Computed values

- Cu₂AlGaS₄ (#82): PBE+D3(BJ) hole mass (harmonic mean over directions) 0.511 m_e
- alpha-PbO2-type tin dioxide: PBE (remark: doubtful) hole mass (harmonic mean over directions) 0.692 m_e
- HfTiS₆, freestanding sheet, -1% biaxial strain in its plane: PBE hole mass (harmonic mean over directions) 0.405 m_e
- Sr2HfTiO6 (Amm2), -0.8% biaxial strain in the (001) plane: PBE (remark: doubtful) hole mass (harmonic mean over directions) 1.318 m_e
- Hf3ZrS4Se4 (P3m1), +2.4% biaxial strain in the (0001) plane, other dimensions held: PBE+D3(BJ) hole mass (harmonic mean over directions) 0.673 m_e, energy relative to the unstrained cell 11.97 meV/atom, mean in-plane stress, positive in tension 3.408 GPa
- Ga₃AlP₄ (#160), at 6 GPa: PBE hole mass (harmonic mean over directions) 0.282 m_e
- Cs₂LiLuCl₆ (#166), +1.2% uniaxial strain along [11-20]: LDA hole mass (harmonic mean over directions) 1.627 m_e, energy relative to the unstrained cell 0.362 meV/atom, uniaxial stress, positive in tension 0.396 GPa
- rock-salt KCl (Fm-3m): PBE hole mass (harmonic mean over directions) 1.792 m_e
- Ge₂HfTiO₆ (#225), on the lattice of Sn2HfTiO6: LDA (remark: doubtful) hole mass (harmonic mean over directions) 1.548 m_e
- magnesium metastannate (#99): PBE+D3(BJ) (remark: doubtful) hole mass (harmonic mean over directions) 2.442 m_e
- thallium arsenic selenide (#160), on the lattice of Tl3AsS3: r2SCAN hole mass (harmonic mean over directions) 0.336 m_e
- In₄Se₃S (#156): TPSS hole mass (harmonic mean over directions) 0.174 m_e
- Hf₂Zr₃O₁₀ (#139), +2.25% biaxial strain in the (001) plane: r2SCAN hole mass (harmonic mean over directions) 0.711 m_e
- lithium bismuthate (#148): PBE (remark: doubtful) hole mass (harmonic mean over directions) 3.613 m_e
- Sr3ZrSn2O9 (Cmmm), +1% biaxial strain in the (010) plane: SCAN (remark: doubtful) hole mass (harmonic mean over directions) 1.166 m_e
- B1 lithium chloride, +2% biaxial strain in the (001) plane: WC (remark: doubtful) hole mass (harmonic mean over directions) 1.113 m_e